First-principles data

[r2SCAN] orthorhombic BaBr2 [Pbca]: calculated least direct gap = 5.33 eV
[PBE0] C11H9O10 [P-3]: calculated least direct gap = 6.01 eV, density = 1.22 g/cm³
[HSE06] cubic Na2PdH6 [Fm-3m]: calculated least direct gap = 4.67 eV
[r²SCAN+rVV10] tetragonal Mg(NH2)2 [I-42d]: calculated least direct gap = 3.55 eV
[HSE06] Cu5In2Al3O10 [C2/m]: calculated least direct gap = 2.68 eV
[HSE06] KIO3 [P213]: calculated least direct gap = 5.46 eV [observed: KIO3 (P1): optical gap 4.02 eV (single crystal, 298 K, optical absorption edge)]
[HSE06] tetragonal TlTcO4 [I41/a]: calculated least direct gap = 3.24 eV
[HSE06] orthorhombic Ba5Te2O11 [Immm]: calculated least direct gap = 3.82 eV
[r2SCAN] monoclinic K2CdP2O7 [C2/c]: calculated least direct gap = 4.76 eV
[HSE06] ZnBeTe2 [Pmn21]: calculated least direct gap = 2.62 eV, density = 5.37 g/cm³
[HSE06] tetragonal Li2BaSiSe4 [I-42m]: calculated least direct gap = 2.84 eV [observed: band gap 2.47 eV (tetragonal)]
[r²SCAN+rVV10] Mg2C [Fm-3m]: calculated least direct gap = 1.96 eV
[HSE06] Tl3AsS4 [R3m]: calculated least direct gap = 2.24 eV [observed: Tl3AsS4 (Pnma): band gap 1.8 eV]
[HSE06] Zr3Sn8O22 [P21]: calculated least direct gap = 4.17 eV
[HSE06] trigonal Li2LaIrH8 [P-3]: calculated least direct gap = 3.43 eV
[r²SCAN+rVV10] cubic LaH3 [Fm-3m]: calculated least direct gap = 0.24 eV [observed: optical gap 1.87 eV]
[HSE06] orthorhombic NaLaSiSe4 [Ama2]: calculated least direct gap = 2.79 eV
[HSE06] rhombohedral CaUO4: calculated least direct gap = 4.16 eV
[r2SCAN] ZnMoO4·H2O [Fddd]: calculated least direct gap = 4.12 eV
[PBE0] cubic HfTe3O8 [Ia-3]: calculated least direct gap = 6.05 eV, density = 6.12 g/cm³
[HSE06] orthorhombic ThBrF3 [Pnma]: calculated least direct gap = 5.13 eV
[HSE06] orthorhombic TlCdAsS3 [Cmce]: calculated least direct gap = 2.44 eV
[HSE06+D3] NaSnN [P63mc]: calculated least direct gap = 2.48 eV, density = 5.20 g/cm³, energy above competing phases = 33 meV/atom
[r2SCAN] monoclinic BaSrSi2O6 [P21]: calculated least direct gap = 5.39 eV
[HSE06] trigonal Y2HgO4 [P-3m1]: calculated least direct gap = 3.84 eV
[HSE06] monoclinic LiPb2F5 [C2/m]: calculated least direct gap = 5.67 eV
[PBEsol] tetragonal Zn2GeO4 [I-42d]: calculated least direct gap = 1.93 eV [observed: Zn2GeO4 (R-3): band gap 4.68 eV]
[HSE06] tetragonal SrPdO2 [P4/mmm]: calculated least direct gap = 1.74 eV
[HSE06] orthorhombic CsZnScTe3 [Cmcm]: calculated least direct gap = 1.73 eV
[HSE06+D3] monoclinic ThS2Cl2 [C2/m]: calculated least direct gap = 2.95 eV, density = 4.53 g/cm³, energy above competing phases = 78 meV/atom
[r2SCAN] hexagonal Ca3AlN3 [P63/m]: calculated least direct gap = 1.17 eV
[HSE06] tetragonal Li2SnF6 [P42/mnm]: calculated least direct gap = 7.72 eV